First-principles data

Q: What does HSE06 on r2SCAN geometries give for an O atom (bonded to 1 Ga and 2 Zn; 3.20 Å from the defect) at an O vacancy holding one H (charge -1; as H on metal; the missing O was bonded to 1 Ga and 2 Zn; nearest metals Zn at 1.8 Å, Zn at 2.5 Å, Ga at 2.7 Å, Zn at 3.4 Å and Ga at 3.8 Å) in amorphous InGaZnO4 with a low mass density of 5.53 g cm⁻³ (remark: such values missed their lab check; a learned potential made the glass; metals trap two of the electrons, and in HSE06 such forms are almost never as stable as charge +1)?
A: The ¹⁷O QCC (C_Q) is 5.48 MHz.

Task: estimate the r²SCAN result for an O atom (bonded to 2 In and 1 Ga at 1.82 to 2.15 Å) in amorphous In-Ga-O with In:Ga = 3:1 (quenched structure 3, no defects) (remark: such values missed their lab check; a learned potential made the glass).
Answer: ¹⁷O QCC (C_Q) 5.45 MHz and electric field gradient asymmetry parameter 0.06

Q: What does GGA-PBEsol give for a sulfur interstitial (S_i) in beta-trisilicon tetranitride (in the lowest-energy configuration along its migration path) (remark: not checked against measurements)?
A: The relaxation volume in charge state 0 is 4.2 Å3.

Task: estimate the r²SCAN result for the hydrogen–phosphorus complex (H_i–P_Si) in hafnon (hafnium(IV) silicate) (lowest formation energy configuration for each q) (remark: not checked against measurements).
Answer: relaxation volume in charge state 0 0.1 Å3, dE_f/dε for biaxial strain in the (001) plane, tension positive, q = 0 16 meV/%, strain derivative of the defect formation energy for uniaxial stress along [100] (tensile strain positive), charge state 0, minimum over defect orientations -3 meV/% and rate of change of the formation energy with uniaxial-stress tensile strain along [100], q = 0, highest value over orientations 18 meV/%

Q: What does HSE06 (partly with r2SCAN force constants) + T-matrix and Boltzmann transport give for Sb on Al's site in α-Al2O3 (R-3c) (charge -2, Sb relaxed off the site, no free-carrier scattering, averaged over directions) (remark: the same calculation in r2SCAN missed its lab check on dopants that give free carriers; the defect's scattering is probably a little low; may not be converged in the phonon mesh; the change in the bonds probably reaches beyond the atoms calculated)?
A: The defect density required to reduce the lattice thermal conductivity by 10% at 300 K is 1.1e+19 cm⁻³ and the defect density required to reduce the lattice thermal conductivity by 50% at 300 K is 1.8e+20 cm⁻³.

Task: estimate the r2SCAN on r2SCAN+rVV10 geometries result for a Zr atom (bonded to 4 Cl, and to O and Ir of the surface) of intact adsorbed ZrCl4 on p(2×2)-O/Ir(111) (0.25 ML, fcc hollow) (θ = 0.98 nm⁻²).
Answer: Bader charge on Zr in the ground state 2.35 e, Bader charge on Zr in the core-hole state, including the charge of the hole 2.12 e and extra electrons in the adsorbate's Bader volumes with the core hole relative to the ground state (overestimate of charge transfer) 0.95

Q: What does DD-PBE0 on r2SCAN geometries give for an interstitial In in porous organosilicate glass (SiCOH) (methyl:Si ratio 2:3) (total charge +2, EF halfway between the band edges, sample mean over cells with the metal at each cell's lowest-energy site) (remark: not checked against measurements; the glass is a bond-switching model)?
A: The solution energy relative to an isolated In atom is 0.95 eV.

Q: What does transition-state theory on rev-vdW-DF2//r2SCAN+rVV10 (no better than guessing on published processes) give for the initial uptake of dicarbonyl(cyclopentadienyl)(ethyl)ruthenium after the inhibitor bis(dimethylamino)dimethylsilane (100 Pa; a layer with a one-molecule gap in each cell wherever it stays, which leaves SiOCH with none) on adsorbate-free Cu(111) against model SiOCH (methylated a-SiO2, 2.8 Si-bound CH3 and 1.4 OH per square nanometre) (at 10 Pa precursor) (remark: this method missed its lab check on sticking probabilities; first steps on ideal surfaces, not a film's selectivity; one patch of a glass that a learned potential made; the limits are for a further step that takes 1 s or no time; the slab may have a lower form; this approach missed its lab check on selectivity; uptake on Cu(111) may be too low)?
A: The lower limit of log10 of the uptake-rate ratio Cu(111)/SiOCH at 150 °C is 3.9, the lower limit of log10 of the uptake-rate ratio Cu(111)/SiOCH at 250 °C is 2.3, the lower limit of log10 of the uptake-rate ratio Cu(111)/SiOCH at 350 °C is 0.9, the upper estimate of log10 of the uptake rate on Cu(111) relative to SiOCH at 150 °C is 10.3, the upper estimate of log10 of the uptake rate on Cu(111) relative to SiOCH at 250 °C is 7.4 and the upper estimate of log10 of the uptake rate on Cu(111) relative to SiOCH at 350 °C is 5.8.